Formula; Case; Theory; Shortest non-bonded adsorbate O to surface Se distance [Å]; Largest change in C-O bond length on adsorption [Å]; Largest change in O-H bond length on adsorption [Å]; Largest change in C-H bond length on adsorption [Å]
MeOH adsorbed on a free monolayer of MoSe2; coverage 0.66 per nm², intact; r²SCAN+rVV10; 3.30; 0.002; 0.002; 0.001